First-principles data

A Nb–O defect pair (Nb_Mo–O_S) in 2H-moly disulfide (2H phase, experimental lattice parameters, -1 charge state, Cs symmetry) was studied in DFT (PBEsol), where its average O–Mo bond length over 2 bonds to the defect O equals 2.059 Å.